Computed values

amorphous InGaZnO₄ quenched at 3 K/ps, O atom (bonded to 2 In and 1 Ga at 1.85 to 2.13 Å), defect-free, quenched sample 2 | DFT (r2SCAN) (remark: such values missed their lab check; a learned potential made the glass) | ¹⁷O C_Q: 5.97 MHz | electric-field-gradient (EFG) asymmetry η: 0.10
amorphous In-Ga-Zn oxide (In:Ga:Zn = 1:1:2), O atom (bonded to 1 In, 1 Ga and 1 Zn at 1.84 to 2.25 Å), defect-free, quenched sample 4 | DFT (r2SCAN) (remark: such values missed their lab check; a learned potential made the glass) | ¹⁷O C_Q: 3.71 MHz | electric-field-gradient (EFG) asymmetry η: 0.79
amorphous In-Ga-Zn oxide (In:Ga:Zn = 4:2:3), O atom (bonded to 1 In, 1 Ga and 1 Zn at 1.82 to 2.23 Å), defect-free, quenched sample 2 | DFT (r2SCAN) (remark: such values missed their lab check; a learned potential made the glass; the sign means little, as η is near 1) | ¹⁷O C_Q: 4.76 MHz | electric-field-gradient (EFG) asymmetry η: 1
amorphous 3:2:1 indium-gallium-zinc oxide, O atom (bonded to 1 In and 2 Ga; 3.61 Å from the defect) at interstitial H (charge +1; as a hydroxyl; nearest metals Zn at 2.4 Å, Ga at 2.5 Å, In at 2.6 Å, In at 2.9 Å and Ga at 3.0 Å) | LAK on r2SCAN geometries (remark: such values missed their lab check; a learned potential made the glass) | ¹⁷O C_Q: 3.36 MHz
amorphous 1:1:4 indium-gallium-zinc oxide, O atom (of a hydroxyl; neighbours In at 2.27 Å (which has 6 O), In at 2.32 Å (6 O), In at 2.44 Å (5 O); H at 1.004 Å; 1.0 Å from the defect) at interstitial H (charge -1; as a hydroxyl; nearest metals Ga at 2.5 Å, In at 2.5 Å, In at 2.6 Å, In at 2.7 Å and Zn at 2.8 Å) | HSE06 on r2SCAN geometries (remark: such values missed their lab check; a learned potential made the glass; it may ionize in a larger cell; metals trap two of the electrons, and in HSE06 such forms are almost never as stable as charge +1; includes a lasting rearrangement of the glass) | ¹⁷O C_Q: -3.43 MHz | electric-field-gradient (EFG) asymmetry η: 0.56
amorphous 1:4:1 indium-gallium-zinc oxide, O atom (bonded to 3 Ga and 1 Zn; 2.92 Å from the defect) at an O vacancy (charge 0; the missing O was bonded to 1 In and 2 Ga; nearest metals Ga at 1.3 Å, Ga at 1.7 Å, In at 2.5 Å, Ga at 3.1 Å and Ga at 3.4 Å) | LAK on r2SCAN geometries (remark: such values missed their lab check; a learned potential made the glass) | ¹⁷O C_Q: 2.53 MHz
amorphous In-Ga mixed oxide with a molar In-to-Ga ratio of 3:1, O atom (bonded to 4 In; 2.75 Å from the defect) at an O vacancy (charge +2; the missing O was bonded to 4 In; nearest metals In at 2.4 Å, In at 2.5 Å, In at 2.6 Å, In at 3.1 Å and In at 3.2 Å) | DFT (r2SCAN) (remark: such values missed their lab check; a learned potential made the glass; includes a lasting rearrangement of the glass) | ¹⁷O C_Q: 3.46 MHz | electric-field-gradient (EFG) asymmetry η: 0.53
amorphous 1:3:2 indium-gallium-zinc oxide, O atom (bonded to 2 Ga and 1 Zn at 1.82 to 1.94 Å), defect-free, quenched sample 1 | HSE06 on r2SCAN geometries (remark: such values missed their lab check; a learned potential made the glass) | ¹⁷O C_Q: 4.55 MHz